{"compound": "bare Cu(100)", "system": "reaction N2H4 → NHNH2* + H* (dissociative adsorption), 1.01 nm² cell", "method": "r2SCAN+rVV10", "R(H-N) in the transition-state geometry, bond broken [Å]": 1.60, "minimum possible magnitude of the imaginary frequency at the saddle point [cm⁻¹]": 1018}